First-principles data

Q: What does DFT (r2SCAN) give for tetragonal ordered LiBeAs0.5P0.5 (space group P4/nmm)?
A: The V/N is 13.7 Å³ per atom.

Task: estimate the r2SCAN+rVV10 result for trigonal LuZn3AuSe5 (space group P3m1).
Answer: E_f -0.95 eV per atom